Simulation summary

[HSE06] ReMoPBi3 in Cm: N(E) within ~0.2 eV of EF = 0.502 states/eV per atom
[r²SCAN] MnPt5Sb in P4/mmm: N(E) within ~0.2 eV of EF = 0.438 states/eV per atom, spin polarisation near the Fermi level = 19.21 %, VRH shear modulus G = 73.02 GPa, isotropic Young's modulus in the Voigt–Reuss–Hill (VRH) scheme = 194.9 GPa, C11 = 268.8 GPa, C12 = 161.3 GPa
[r²SCAN] Al4CuAg2Ir in P3m1: N(E) within ~0.2 eV of EF = 0.213 states/eV per atom
[r²SCAN] Rh4Fe in R-3m: N(E) within ~0.2 eV of EF = 1.227 states/eV per atom, spin polarisation near the Fermi level = -12.46 %, maximum local spin moment = 3.121 Bohr magnetons
[OFR2] AuPd3 in Cmmm: N(E) within ~0.2 eV of EF = 1.464 states/eV per atom, average Fermi velocity = 2.741 10⁵ m/s
[HSE06] RuLaGeSi in P2_1/m: N(E) within ~0.2 eV of EF = 0.299 states/eV per atom, VRH shear modulus G = 65.38 GPa, isotropic Young's modulus in the Voigt–Reuss–Hill (VRH) scheme = 166.7 GPa, νH = 0.275, longitudinal wave velocity of the polycrystalline aggregate = 5.384 km s⁻¹, polycrystalline transverse sound velocity = 3.000 km s⁻¹
[r²SCAN] HfIrNi in Cmcm: N(E) within ~0.2 eV of EF = 0.670 states/eV per atom, VRH shear modulus G = 71.00 GPa, isotropic Young's modulus in the Voigt–Reuss–Hill (VRH) scheme = 192.0 GPa, νH = 0.352, longitudinal wave velocity of the polycrystalline aggregate = 4.516 km s⁻¹, polycrystalline transverse sound velocity = 2.158 km s⁻¹
[SCAN+rVV10] PbSnCa2AsP in P4mm: N(E) within ~0.2 eV of EF = 0.231 states/eV per atom
[PBEsol] Al2Ir2Fe2CrTi in P-4m2 (remark: not the ground state): N(E) within ~0.2 eV of EF = 0.555 states/eV per atom, spin polarisation near the Fermi level = 88.36 %, maximum local spin moment = 2.022 Bohr magnetons, magneto-crystalline anisotropy energy per atom (positive values indicate an easy axis) = -0.136 meV atom⁻¹, magnetocrystalline anisotropy energy per unit volume (positive values favor an easy axis) = -1.718 MJ/m³, orbital part of the moment on the most strongly magnetic element = -0.001 Bohr magnetons
[HSE06] Al2Mo in P6_422: N(E) within ~0.2 eV of EF = 0.544 states/eV per atom
[SCAN] PdMoTiTa in P4mm, [100]–[001] shear strain: +4.5%: N(E) within ~0.2 eV of EF = 0.709 states/eV per atom, average Fermi velocity = 3.563 10⁵ m/s
[vdW-DF2] La2BaN2 in I4/mmm, at the lattice parameters of BaY2N2: N(E) within ~0.2 eV of EF = 0.406 states/eV per atom
[PBEsol] Re3Ta5 in P4/mmm: N(E) within ~0.2 eV of EF = 0.326 states/eV per atom, VRH shear modulus G = 137.4 GPa, isotropic Young's modulus in the Voigt–Reuss–Hill (VRH) scheme = 353.4 GPa, C11 = 482.6 GPa, C12 = 171.4 GPa, C13 = 183.3 GPa
[LDA] CsTiI3 in P63/mmc, -1% biaxial strain in the (10-10) plane: N(E) within ~0.2 eV of EF = 0.721 states/eV per atom, spin polarisation near the Fermi level = 80.72 %, maximum local spin moment = 1.134 Bohr magnetons
[GAM] Pd2B in Pnnm, +2.25% biaxial strain in the (001) plane: N(E) within ~0.2 eV of EF = 0.284 states/eV per atom
[TM] Pt2TiTa in P4/mmm, at the lattice parameters of TaTiRu2: N(E) within ~0.2 eV of EF = 1.239 states/eV per atom, average Fermi velocity = 4.203 10⁵ m/s